## orthorhombic SrBiSe3 (strontium bismuth selenide) (P212121, #19)
r²SCAN+rVV10 results
distance to the next valence band: 0.00 eV

## Ba3Al(BO3)3 (R-3)
r2SCAN results
distance to the next valence band: 0.00 eV

## BiZn2SbO6 (R3)
r2SCAN results
distance to the next valence band: 0.60 eV

## monoclinic Na5AgF6 (sodium silver fluoride) (C2/m, #12)
r2SCAN results
distance to the next valence band: 0.01 eV

## barite-type barium selenate
r2SCAN results
distance to the next valence band: 0.00 eV

## cubic Ag3NbSe4 (silver niobium selenide) (P-43m, #215)
r²SCAN+rVV10 results
distance to the next valence band: 0.00 eV

## triclinic C14H14Cl2N2OZn (P-1, #2)
r²SCAN+rVV10 results
distance to the next valence band: 0.49 eV

## orthorhombic Mg2ZnSeS2 (Cmc21, #36)
r2SCAN results
distance to the next valence band: 0.00 eV

## monoclinic K3Tm2SbTe6 (C2/m, #12)
r²SCAN+rVV10 results
distance to the next valence band: 0.14 eV

## cubic GaAl3N4 (gallium aluminum nitride) (P-43m, #215)
r2SCAN results
distance to the next valence band: 0.00 eV

## hexagonal KZnSb (potassium zinc antimonide) (P63/mmc, #194)
r²SCAN+rVV10 results
distance to the next valence band: 0.00 eV

## tetragonal LiBaAgSiS4 (I-4, #82)
r2SCAN results
distance to the next valence band: 0.98 eV